At the DFT (PBEsol) level, VSi2 in P6222 (C40-type, sheared along [-12-10] on the (0001) plane, remaining stresses relaxed to zero) shows a true shear stress at a shear strain of 1.4% of 1.95 GPa, a true shear stress at a shear strain of 3.5% of 4.86 GPa, a true shear stress at a shear strain of 7% of 9.64 GPa, a true shear stress at a shear strain of 10.5% of 14.2 GPa, a true shear stress at a shear strain of 14% of 18.4 GPa and a true shear stress at a shear strain of 17.5% of 21.8 GPa.
According to r2SCAN meta-GGA, ordered Sb-for-P substitution (1 per 8 P sites) in InP in F-43m (neutral In8P7Sb supercell, space group F-43m, (111)[11-2] shear, all other stress components relaxed) has a true shear stress at a shear strain of 21% of 3.49 GPa, a true shear stress at a shear strain of 24.5% of 3.76 GPa, a true shear stress at a shear strain of 28% of 3.95 GPa, a true shear stress at a shear strain of 29.8% of 3.99 GPa, a true shear stress at a shear strain of 31.5% of 3.99 GPa and a true shear stress at a shear strain of 33.2% of 3.89 GPa.
According to r2SCAN meta-GGA, BeO in P63mc (wurtzite, (0001)[1-100] shear, all other stress components relaxed) has a true shear stress at a shear strain of 1.4% of 2.05 GPa, a true shear stress at a shear strain of 3.5% of 5.09 GPa, a true shear stress at a shear strain of 7% of 9.98 GPa, a true shear stress at a shear strain of 10.5% of 14.5 GPa, a true shear stress at a shear strain of 14% of 18.4 GPa and a true shear stress at a shear strain of 17.5% of 21.7 GPa.
At the DFT (PBEsol) level, CuBe in Pm-3m ((112)[-1-11] shear loading, all other σij = 0) shows a true shear stress at a shear strain of 21% of 4.27 GPa, a true shear stress at a shear strain of 22.8% of 4.28 GPa, a true shear stress at a shear strain of 24.5% of 4.31 GPa, a true shear stress at a shear strain of 28% of 4.64 GPa, a true shear stress at a shear strain of 28.9% of 4.73 GPa and a true shear stress at a shear strain of 29.8% of 4.77 GPa.
According to DFT (PBEsol), TaSi2 in P6222 (C40-type, sheared along [0001] on the (11-20) plane, remaining stresses relaxed to zero) has a true shear stress at a shear strain of 19.1% of 21.4 GPa, a true shear stress at a shear strain of 20.1% of 21.5 GPa, a true shear stress at a shear strain of 20.5% of 21.3 GPa, a true shear stress at a shear strain of 21% of 20.6 GPa and a true shear stress at a shear strain of 24.5% of 9.18 GPa.
According to r2SCAN meta-GGA, CoSi2 in Fm-3m (fluorite-type structure, under a constant hydrostatic tension of 2 GPa, in shear on (001) along [110], other stresses relaxed, stress and strain counted from the hydrostatic state) has a true shear stress at a shear strain of 1.4% of 1.39 GPa, a true shear stress at a shear strain of 3.5% of 3.50 GPa, a true shear stress at a shear strain of 7% of 6.78 GPa and a true shear stress at a shear strain of 10.5% of 9.28 GPa.
According to RPBE, Sn in I41/amd (β-Sn structure, shear on the (010) plane in the [001] direction, all other stress components relaxed) (remark: so low a stress is rough, and there may be a later peak) has a true shear stress at a shear strain of 1.4% of 0.26 GPa, a true shear stress at a shear strain of 3.5% of 0.61 GPa and a true shear stress at a shear strain of 4.4% of 0.72 GPa.
At the DFT (PBEsol) level, KTaO3 in Pm-3m (cubic perovskite structure, relaxed shear deformation along [110] on (001)) (remark: past the first instability in r2SCAN) shows a true shear stress at a shear strain of 28% of 29.0 GPa, a true shear stress at a shear strain of 31.5% of 32.4 GPa, a true shear stress at a shear strain of 35% of 35.2 GPa, a true shear stress at a shear strain of 38.5% of 37.1 GPa, a true shear stress at a shear strain of 42% of 37.9 GPa and a true shear stress at a shear strain of 45.5% of 37.6 GPa.
According to DFT (PBEsol), NaCl in Fm-3m ((001)[110] shear loading, all other σij = 0) has a true shear stress at a shear strain of 21% of 2.07 GPa, a true shear stress at a shear strain of 24.5% of 2.23 GPa, a true shear stress at a shear strain of 28% of 2.32 GPa, a true shear stress at a shear strain of 31.5% of 2.32 GPa and a true shear stress at a shear strain of 35% of 2.25 GPa.
At the RPBE level, ordered Si-for-Ge substitution (1 per 16 Ge sites) in Ge in Fd-3m (neutral Ge15Si supercell, space group F-43m, (111)[11-2] shear, all other stress components relaxed) shows a true shear stress at a shear strain of 21% of 5.04 GPa, a true shear stress at a shear strain of 24.5% of 5.06 GPa, a true shear stress at a shear strain of 28% of 4.98 GPa and a true shear stress at a shear strain of 31.5% of 4.92 GPa.
At the r2SCAN meta-GGA level, NbN in Fm-3m ((110)[1-10] shear test under a steady hydrostatic tensile preload of 2 GPa, otherwise free to deform, stress and strain zeroed after preloading) (remark: in r2SCAN the structure is unstable, or nearly so, even before it's strained) shows a true shear stress at a shear strain of 1.4% of 3.72 GPa, a true shear stress at a shear strain of 3.5% of 8.72 GPa, a true shear stress at a shear strain of 7% of 16.1 GPa, a true shear stress at a shear strain of 10.5% of 21.5 GPa, a true shear stress at a shear strain of 14% of 24.1 GPa and a true shear stress at a shear strain of 17.5% of 24.5 GPa.
According to r2SCAN meta-GGA, Ti2AlC in P63/mmc (MAX-phase structure, in shear on (10-10) along [-12-10], other stresses relaxed) has a true shear stress at a shear strain of 1.4% of 1.81 GPa, a true shear stress at a shear strain of 3.5% of 4.50 GPa, a true shear stress at a shear strain of 7% of 8.85 GPa, a true shear stress at a shear strain of 10.5% of 12.9 GPa, a true shear stress at a shear strain of 14% of 16.4 GPa and a true shear stress at a shear strain of 17.5% of 19.0 GPa.